Calculated properties

Formula & Space group & Theory & Remark & Energy of formation [eV/atom] \\
\hline
HfPtPd2 & P4/mmm & r²SCAN+rVV10 & - & -1.02 \\
ordered ZnS$_{0.8}$Te$_{0.2}$ & I-4m2, No. 119 & SevenNet-0 (machine-learned potential) & - & -0.71 \\
MgCdZnS$_{3}$ & R3m, No. 160 & TPSS & - & -0.94 \\
SnGeSSe & Pmn2$_{1}$, No. 31 & vdW-DF3-opt1 & - & -0.40 \\
Cu2Ag & P-3m1 & PET-OMAD-S (machine-learned potential) & - & 0.12 \\
NbAl & Pnma, No. 62 & AM05 & doubtful: it includes the strain energy of another functional's geometry & -0.25 \\
Rh$_{3}$Ru & Pm-3m, No. 221 & DFT (PBEsol) & - & 0.04 \\
AgGa$_{3}$As$_{2}$S$_{2}$ & P-4m2, No. 115 & DFT (PBEsol) & - & -0.38 \\
Hf$_{2}$TiRh$_{3}$ & P4/mmm, No. 123 & DFT (PBEsol) & - & -0.79 \\
Ba$_{2}$Cu$_{2}$O$_{3}$ & C2/m, No. 12 & r²SCAN+D4 & doubtful: it includes the strain energy of another functional's geometry & -1.84 \\
HfPdCuGe$_{2}$ & I-4m2, No. 119 & r²SCAN+SOC & - & -0.37 \\
ZnSiN$_{2}$ & R3m, No. 160 & rev-vdW-DF2 & - & -0.62 \\